ordered PdGe₀.₅Si₀.₅ (#51) | PBE | density of electronic states g(E) within roughly 0.2 eV on either side of the Fermi level 0.244 states/eV per atom
AlAuNi₂Sb₂ (#160), (11-20) surface, 4.2 Å film | LDA (remark: doubtful) | density of electronic states g(E) within roughly 0.2 eV on either side of the Fermi level 0.724 states/eV per atom
TiNiSi4 (R-3m), (11-20) surface, 5.5 Å film | LDA | density of electronic states g(E) within roughly 0.2 eV on either side of the Fermi level 0.577 states/eV per atom
Al₄CuRh (#97), (100) surface, 12.1 Å film | LDA | density of electronic states g(E) within roughly 0.2 eV on either side of the Fermi level 0.443 states/eV per atom